{"formula": "molybdenum ditelluride (MoTe₂)", "case": "2D sheet, 2L, θ = 180°, Te atop Te", "xc": "HSE06@PBE", "remark": "doubtful: the step to a band edge, which was taken from another method's bands, may not hold here", "CBM depth below vacuum [eV]": 3.44}